1. Mg3Ir2In (Cmmm, no. 65): DFT (r2SCAN) formation energy from the elements -0.29 eV/atom
2. Co2FeF6 (P42/mnm, no. 136): r2SCAN+U formation energy from the elements -2.42 eV/atom